H₂O oxidative addition to [Ru(dmbd)(CO)₂] forming [RuH(dmbd)(OH)(CO)₂] in the gas phase, dmbd: 2,3-dimethylbutadiene
functional: PBE0-D3(BJ)//ωB97X-D3(BJ)
remark: the same calculation in ωB97M-V missed its lab check on transition metals' reaction enthalpies; a species has a lower, rearranged form
ΔHr(T = 298 K): 20.7 kJ/mol

gas-phase reaction Mo((CH3)3CN)2Cl2 → Mo((CH3)3CN)(NH)Cl2 + CH3C(CH2)CH3
functional: optB88-vdW//PBE0-D3(BJ)
remark: not checked against measurements
ΔHr(T = 298 K): 99.6 kJ/mol

gas-phase insertion reaction of SiCl₂ with NbI₅ giving Nb(SiCl₂I)I₄
functional: PW6B95-D3(BJ)//ωB97X-D3(BJ)
remark: the same calculation in ωB97M-V missed its lab check on transition metals' reaction enthalpies; the bond is only partly broken in the product
ΔHr(T = 298 K): -152.9 kJ/mol

gas-phase reaction BH2OCH(CH2N(CH3)2)(CH3) → BH2OCH(CH2NCH3)(CH3) + CH3
functional: PBE0-D3(BJ)
remark: not checked against measurements
ΔHr(T = 298 K): 275.6 kJ/mol
ΔrS(298 K, 1 bar): 188 J/(mol K)